First-principles data

Task: estimate the r²SCAN result for Ho2MgO4 in C2/m (remark: 4f moments left out).
Answer: net magnetic moment μ 0.00 Bohr magnetons per atom

Task: estimate the HSE06 result for wolframite-type MgWO4 in P2/c.
Answer: calculated direct gap E_g^dir 4.94 eV
Measurements on it find a band gap of 4.06 eV (wolframite, direct, optical absorption).

Task: estimate the r2SCAN+rVV10 result for monoclinic LiFeBr4 (lithium iron bromide) in P21/c, monoclinic.
Answer: volume per atom 27.8 A^3/atom

Q: What does r2SCAN+rVV10 give for orthorhombic intermetallic BaMn2Bi2 in Pnma, orthorhombic?
A: The volume per atom is 30.2 A^3/atom.

Task: estimate the r²SCAN result for trigonal Rb2RhF6 (rubidium rhodium fluoride) in P-3m1, trigonal.
Answer: calculated band gap 0.53 eV

Task: estimate the HSE06 result for rhombohedral TlSbF6 in R-3, rhombohedral.
Answer: calculated band gap 5.46 eV

Task: estimate the r²SCAN result for tetragonal CrWO4 (chromium tungsten oxide) in I41md, tetragonal.
Answer: volume per atom 10.6 A^3/atom

Q: What does r2SCAN+U+rVV10 give for orthorhombic BaMnO(BO3) in Pnma, orthorhombic?
A: The calculated band gap is 1.94 eV.

Task: estimate the PBE result for orthorhombic Mn2O7 (manganese oxide) in Cmm2, orthorhombic (non-spin-polarized).
Answer: calculated direct gap E_g^dir 1.93 eV

Q: What does r²SCAN give for monoclinic Cs2PbCu4S4 (cesium lead copper sulfide) in C2/m, monoclinic?
A: The volume per atom is 23.0 A^3/atom.

Q: What does r2SCAN+rVV10 give for hexagonal Pa3TiSb5 (protactinium titanium antimonide) in P63/mcm, hexagonal?
A: The ΔH_f is -0.70 eV per atom.

Q: What does r²SCAN give for Re2IrGa in P-3m1 (no spin)?
A: The D_calc is 17.91 g/cm³, the cohesion energy is 6.33 eV per atom and the total density of states (TDOS) at E_F is 0.64 per eV per atom.

Task: estimate the r2SCAN+U result for cubic Cs2CaVF6 (cesium calcium vanadium fluoride) in Fm-3m, cubic (remark: the magnetic order is undecided).
Answer: net magnetic moment μ 0.00 Bohr magnetons per atom

Task: estimate the PBE result for cubic Sc4Rh7P6 (scandium rhodium phosphide) in Im-3m, cubic.
Answer: ΔH_f -1.11 eV per atom

Task: estimate the PBEsol+DMFT at 600 K with a fixed double counting result for orthorhombic CoPd2Se2 (cobalt palladium selenide) in Ibam, orthorhombic.
Answer: minimum of the magnetic-ion character at the VBM and at the CBM (DMFT, 0 if gapless or if the gap is set by a wide band) 0.0 %

Task: estimate the HSE06 result for tetragonal NaAlSiS4 in I-4, tetragonal.
Answer: ΔH_f -1.09 eV per atom